DFT results

Ba2ScAs2 (Ibam) by DFT-r2SCAN → mean ε2 of the transitions between bands from 800 to 2500 nm 7.0, mean absorption of a small sphere in water from 700 to 1350 nm 7.6 μm² per μm³, mean absorption of a small sphere in water from 400 to 700 nm 7.1 μm² per μm³
monoclinic Pt₃Si by DFT-r2SCAN → mean ε2 of the transitions between bands from 800 to 2500 nm 38.6, mean absorption of a small sphere in water from 700 to 1350 nm 4.0 μm² per μm³, mean absorption of a small sphere in water from 400 to 700 nm 12.6 μm² per μm³
La₅Pd₅Cu₂ (C2/m) by DFT-r2SCAN → mean ε2 of the transitions between bands from 800 to 2500 nm 36.0, mean absorption of a small sphere in water from 700 to 1350 nm 6.7 μm² per μm³, mean absorption of a small sphere in water from 400 to 700 nm 19.2 μm² per μm³
PrFeCo₄ (P6̄m2) by DFT-r2SCAN → mean ε2 of the transitions between bands from 800 to 2500 nm 54.2, mean absorption of a small sphere in water from 700 to 1350 nm 4.3 μm² per μm³, mean absorption of a small sphere in water from 400 to 700 nm 14.5 μm² per μm³
Ti₄GeC₃ (P6₃/mmc) by DFT-r2SCAN → mean ε2 of the transitions between bands from 800 to 2500 nm 27.7, mean absorption of a small sphere in water from 700 to 1350 nm 4.7 μm² per μm³, mean absorption of a small sphere in water from 400 to 700 nm 13.3 μm² per μm³
Nd6Zn5 (Immm) by DFT-r2SCAN → mean ε2 of the transitions between bands from 800 to 2500 nm 32.0, mean absorption of a small sphere in water from 700 to 1350 nm 6.3 μm² per μm³, mean absorption of a small sphere in water from 400 to 700 nm 17.9 μm² per μm³
LaPd₆Cu₆ (Immm) by DFT-r2SCAN → mean ε2 of the transitions between bands from 800 to 2500 nm 36.5, mean absorption of a small sphere in water from 700 to 1350 nm 5.5 μm² per μm³, mean absorption of a small sphere in water from 400 to 700 nm 16.0 μm² per μm³
Rh6Sn4B (P63/mmc) by DFT-r2SCAN → mean ε2 of the transitions between bands from 800 to 2500 nm 33.4, mean absorption of a small sphere in water from 700 to 1350 nm 3.1 μm² per μm³, mean absorption of a small sphere in water from 400 to 700 nm 16.3 μm² per μm³
DyMgPd (P6̄2m) by DFT-r2SCAN → mean ε2 of the transitions between bands from 800 to 2500 nm 43.2, mean absorption of a small sphere in water from 700 to 1350 nm 5.5 μm² per μm³, mean absorption of a small sphere in water from 400 to 700 nm 26.2 μm² per μm³
NbB3 (C2/c) by DFT-r2SCAN → mean ε2 of the transitions between bands from 800 to 2500 nm 48.1, mean absorption of a small sphere in water from 700 to 1350 nm 4.6 μm² per μm³, mean absorption of a small sphere in water from 400 to 700 nm 16.1 μm² per μm³
Zr₅Sn₃B (P6₃/mcm) by DFT-r2SCAN → mean ε2 of the transitions between bands from 800 to 2500 nm 23.3, mean absorption of a small sphere in water from 700 to 1350 nm 5.3 μm² per μm³, mean absorption of a small sphere in water from 400 to 700 nm 12.5 μm² per μm³
HfTe₅ (Cmcm), wavelength: 633, thickness: 10 by DFT-r2SCAN → mean ε2 of the transitions between bands from 800 to 2500 nm 30.4
NiZnSb (F4̄3m) by DFT-r2SCAN → mean ε2 of the transitions between bands from 800 to 2500 nm 6.2, mean absorption of a small sphere in water from 700 to 1350 nm 11.2 μm² per μm³, mean absorption of a small sphere in water from 400 to 700 nm 11.7 μm² per μm³
Ir₇Pt (R3̄m) by r2SCAN+rVV10 → mean ε2 of the transitions between bands from 800 to 2500 nm 66.3, mean absorption of a small sphere in water from 700 to 1350 nm 1.7 μm² per μm³, mean absorption of a small sphere in water from 400 to 700 nm 7.3 μm² per μm³
Bi₂CoO₆ (P321) by DFT-r2SCAN → mean ε2 of the transitions between bands from 800 to 2500 nm 8.8, mean absorption of a small sphere in water from 700 to 1350 nm 8.5 μm² per μm³, mean absorption of a small sphere in water from 400 to 700 nm 15.1 μm² per μm³
Sc₄PtGa₃ (Pmm2) by DFT-r2SCAN → mean ε2 of the transitions between bands from 800 to 2500 nm 38.5, mean absorption of a small sphere in water from 700 to 1350 nm 5.3 μm² per μm³, mean absorption of a small sphere in water from 400 to 700 nm 20.3 μm² per μm³
In₅Te₃ (Cmcm) by r2SCAN+rVV10 → mean ε2 of the transitions between bands from 800 to 2500 nm 27.1, mean absorption of a small sphere in water from 700 to 1350 nm 2.86 μm² per μm³, mean absorption of a small sphere in water from 400 to 700 nm 9.4 μm² per μm³
O3-NaTiO2 (R-3m) by DFT-r2SCAN → mean ε2 of the transitions between bands from 800 to 2500 nm 3.0, mean absorption of a small sphere in water from 700 to 1350 nm 28.9 μm² per μm³, mean absorption of a small sphere in water from 400 to 700 nm 2.8 μm² per μm³
Zr₃GeO (Cmcm) by DFT-r2SCAN → mean ε2 of the transitions between bands from 800 to 2500 nm 35.5, mean absorption of a small sphere in water from 700 to 1350 nm 5.6 μm² per μm³, mean absorption of a small sphere in water from 400 to 700 nm 15.9 μm² per μm³
YSi₂ (Cmmm) by DFT-r2SCAN → mean ε2 of the transitions between bands from 800 to 2500 nm 44.9, mean absorption of a small sphere in water from 700 to 1350 nm 4.0 μm² per μm³, mean absorption of a small sphere in water from 400 to 700 nm 14.2 μm² per μm³
Ti₅Ru (P4/mmm) by DFT-r2SCAN → mean ε2 of the transitions between bands from 800 to 2500 nm 40.7, mean absorption of a small sphere in water from 700 to 1350 nm 5.8 μm² per μm³, mean absorption of a small sphere in water from 400 to 700 nm 10.9 μm² per μm³
Ba₂Cu₃Sn₅ (Ibam) by DFT-r2SCAN → mean ε2 of the transitions between bands from 800 to 2500 nm 29.7, mean absorption of a small sphere in water from 700 to 1350 nm 6.5 μm² per μm³, mean absorption of a small sphere in water from 400 to 700 nm 16.4 μm² per μm³
LiNb10O18 (P21/c) by DFT-r2SCAN → mean ε2 of the transitions between bands from 800 to 2500 nm 4.8, mean absorption of a small sphere in water from 700 to 1350 nm 4.2 μm² per μm³, mean absorption of a small sphere in water from 400 to 700 nm 12.7 μm² per μm³
Ni₆ZnSn (P6̄m2) by DFT-r2SCAN → mean ε2 of the transitions between bands from 800 to 2500 nm 62.1, mean absorption of a small sphere in water from 700 to 1350 nm 3.7 μm² per μm³, mean absorption of a small sphere in water from 400 to 700 nm 20.1 μm² per μm³